r2SCAN gives the (1 1 2) Ag$_{2}$Au$_{2}$In surface (C2/c) a work function φ of 4.6 eV. r2SCAN gives the (1 1 0) FeB-type zirconium monogermanide surface a work function φ of 3.6 eV. r2SCAN predicts that the (3 1 0) Ru$_{2}$O$_{5}$ surface (C2/c) has a work function φ of 6.2 eV. r2SCAN gives the (1 1 1) L12 Cu$_{3}$Au surface (Pm-3m) a work function φ of 4.9 eV. r2SCAN gives the (3 1 0) Cu$_{2}$ZnSe$_{2}$S surface (Cmc2$_{1}$) a work function φ of 5.8 eV. r2SCAN gives the (2 1 1) Sc$_{2}$Ni$_{6}$B surface (Fm-3m) a work function φ of 4.2 eV. r2SCAN gives the (130) surface of Ti3AlO (Cmcm) a work function φ of 3.9 eV. r2SCAN predicts that the (0 0 1) Ni$_{4}$Pt$_{5}$ surface (C2/m) has a work function φ of 4.8 eV. r2SCAN gives the (1 1 3) ScNiGa$_{5}$ surface (P4/mmm) (non-spin-polarized) a work function φ of 4.2 eV. r2SCAN predicts that the (100) surface of CuPS (Pnma) has a work function φ of 4.4 eV. r2SCAN gives the (001) surface of Sm2RhGe2 (C2/m) a work function φ of 3.3 eV. r2SCAN predicts that the (1 0 3) Fe$_{3}$Pd$_{4}$Cu surface (P4/mmm) has a work function φ of 4.6 eV. r2SCAN gives the (10-12) V$_{2}$OsC surface (P6$_{3}$/mmc) a work function φ of 4.2 eV. r2SCAN predicts that the (0 6 1) TbCuSi$_{2}$ surface (Cmcm) has a work function φ of 4.1 eV. r2SCAN predicts that the (0 1 0) Ti$_{2}$Ta$_{2}$NbC$_{5}$ surface (C2/m) has a work function φ of 3.6 eV. r2SCAN gives the (2 0 1) RuNbO$_{4}$ surface (C2/m) a work function φ of 5.0 eV. r2SCAN gives the (-2 2 1) MnFe$_{4}$Ga surface (P-1) a work function φ of 4.6 eV. r2SCAN gives the (2 0 1) facet of tetra-auricupride (CuAu) a work function φ of 4.8 eV. r2SCAN predicts that the (2 1 1) NaAu$_{3}$O$_{4}$ surface (Pm-3n) has a work function φ of 5.7 eV. r2SCAN gives the (0 6 1) V$_{2}$RuB$_{2}$ surface (Cmmm) a work function φ of 4.3 eV. r2SCAN gives the (11-20) surface of NbMn2 (P63/mmc) a work function φ of 4.1 eV. r2SCAN predicts that the (2 1 1) L21-Ni$_{2}$TiAl surface (non-spin-polarized) has a work function φ of 4.0 eV. PBEsol gives the (11-20) TiZn$_{2}$ Laves phase surface a work function φ of 4.5 eV. r2SCAN predicts that the (0 0 1) LaCuNb$_{2}$O$_{7}$ surface (I-4m2) has a work function φ of 5.4 eV.